Within HSE06 hybrid DFT, an adsorbed aluminum atom on freestanding single-layer arsenene (β phase) (remark: such sites, shapes and spins missed their lab check) is found to have a total magnetic moment (spin only) in charge state +1 of 0.0 μB, a shortest Al–As interatomic distance at charge +1 of 2.37 Å, a vertical distance of Al above the outermost atomic plane, charge +1 of 0.09 Å, a Bader charge of Al for the defect in charge state +1 of 1.94 e, a total magnetic moment (spin only) in charge state 0 of 1 μB and a shortest Al–As interatomic distance at charge 0 of 2.38 Å. polar o-Hf0.5Zr0.5O2 with 3.12% of the cations replaced by Ba and 1.56% of the O sites left vacant as compensation ((111) film, +2% biaxial strain, Zr16Hf15BaO63 SQS cell, homogeneous polarization switching via the tetragonal phase) was studied in HSE06 on r2SCAN+rVV10 geometries (remark: not checked against measurements; the tetragonal structure is distorted; the reversed state isn't stable), where its kinetic barrier to reach the tetragonal polymorph equals 36.2 meV per formula unit. Substitutional gold in diamond (carbon) (charge -1, spin 1, about C3v symmetry, nucleus: Au with 6 C at 1.89 to 2.54 Å, part of the defect and with the most spin) was studied in HSE06 hybrid DFT (remark: transition-metal guests' couplings missed their lab check; the orbital term is left out, and may be large), where its A_iso(¹⁹⁷Au) equals -64.8 MHz and its dipolar part T of the ¹⁹⁷Au hyperfine coupling (A∥ = a_iso + 2T) equals -18.8 MHz. An ordered monolayer of the thiol C18H38S (R-SH → RS* + ½ H2, R = octadecyl) on bare WC(0001), ending in W (areal density 4.55 nm⁻², 1-molecule supercell) was studied in rev-vdW-DF2 (remark: not checked against measurements), where its reaction energy per molecule relative to the uncoated surface and gas-phase molecules (negative = favorable) equals -3.98 eV, its area-normalized reaction energy with respect to the uncoated substrate and the vapor (negative values favorable) equals -18.1 eV/nm² and its bare-substrate work function equals 5.14 eV. Within DD-RSH-CAM, a substitutional copper impurity at the tantalum site in ferroelectric lithium tantalate (remark: a further charge may be stable; the carriers may be the host's own; a charge may not be stable; this method missed its lab check) is found to have a maximum stable charge state of 4 e. an amorphous oxide with a metal composition of In:Ga:Zn = 1:2:1 (non-defective) was studied in r2SCAN meta-GGA (remark: such values missed their lab check; a learned potential made the glass), where its highest average absolute ⁶⁷Zn quadrupole coupling constant C_Q of 8 quenched models equals 26.5 MHz, its 1σ spread in mean magnitude of C_Q for ⁶⁷Zn between 8 independently quenched samples equals 2.6 MHz, its gallium-71 mean absolute C_Q (average of 8 quenched samples) equals 16.3 MHz, its mean size of the quadrupole coupling C_Q of ⁷¹Ga, lowest of 8 quenched samples equals 14.3 MHz, its average magnitude of the ⁷¹Ga quadrupole coupling constant C_Q, maximum of 8 quenched samples equals 17.6 MHz and its 1σ quench-to-quench scatter of the mean absolute C_Q of ⁷¹Ga (8 quenched samples) equals 1.2 MHz. Within r2SCAN+rVV10//rev-vdW-DF2, the dissociation of adsorbed Co(CH3N(CH2)CH2CH2N(CH3)CH3)Cl2 into adsorbed CoCl2 and adsorbed CH3N(CH2)CH2CH2N(CH3)CH3 on Co/Si-terminated CoSi2(110) (remark: this method puts whole depositions too far uphill) is found to have a ΔrE for separately adsorbed species of 0.08 eV. Within binary-encounter-Bethe (BEB) theory on Hartree-Fock orbitals with an ωB97M-V threshold, gaseous Bi(OMe)2 (name: dimethoxobismuth) (remark: this method missed its lab check) is found to have a maximum total electron ionization cross section σ_max of 12.9 Å². Within HISS, interstitial Cl near the interface of HfO2/SiO2 on Si(001) (model 2) (1.7 Å into the amorphous SiO2 from interface 4, the lower (001) face of Si against SiO2, bonded to 1 Si at charge +1, bonded to 1 Hf + 1 Si at charge -1) (remark: one site in one model; its rebonding leaves an atom further out short of a bond; its depth differs with its charge; the same calculation in HSE06 missed its lab check) is found to have a thermodynamic charge-state transition energy (0/-1) from the top of the silicon valence band of 0.96 eV. N2H4/Ru(0001) precovered with hfac at a density of 1.3 nm⁻² (1.59 nm² cell, hfac: hexafluoroacetylacetonate) was studied in RPBE//rev-vdW-DF2 (remark: the same calculation in rev-vdW-DF2 missed its lab check on clean surfaces; the clean surface's cell may differ in width), where its change in adsorption energy relative to the clean surface (positive = weaker binding) equals -0.58 eV. Within rev-vdW-DF2, the band of the antisymmetric Si-N stretch of NH2 bonded to two Si (one mode per cell) at the reacting site before the step N-MoF5* + N2H4 → N-MoF4(NHNH2)* + HF (earlier: MoF6 binds at N-H and loses F as HF; one surface proton had also moved) on NH2/NH-terminated β-Si3N4(0001) (6.0 NH2 nm⁻², 6.0 NH nm⁻²) (supercell cross-section 1.5 nm²) (remark: such values missed their lab check in r2SCAN+rVV10; less sure, as it couples to atoms that were held) is found to have a harm. freq. of 715 cm-1. Within PBE0-D3(BJ) on r2SCAN+rVV10 geometries, the reaction Si-N + CH3OH → Si-OCH3 + H-N of one molecule with one Si-N bond in a-SiOCN containing 11 at.% H (Si40O40N18C10H14 cell) (one representative 1.72 Å bond, attacked Si coordinated by 2 O and 2 N, leaving N by 3 Si at 122° and 127° to that bond) (remark: not checked against measurements; the glass is a bond-switching model) is found to have an insertion energy of the intact molecule from the gas phase to a site beside the bond in the empty glass of -0.17 eV.